formula & symmetry & functional & ΔE_f [eV per atom] \\
\hline
Ca2Hf3Ta2O13 & P1 & DFT (r2SCAN) & -3.49 \\